Simulation summary

Within PET-OMAD-S (machine-learned potential), SrAg2Te2 [I4/mmm] is found to have a G$_{H}$ of 19.14 GPa, an isotropic Young's modulus in the Voigt–Reuss–Hill (VRH) scheme of 50.87 GPa, an elastic constant C$_{11}$ of 80.56 GPa, an elastic constant C$_{12}$ of 23.96 GPa, an elastic constant C$_{13}$ of 36.77 GPa and an elastic constant C$_{33}$ of 95.24 GPa.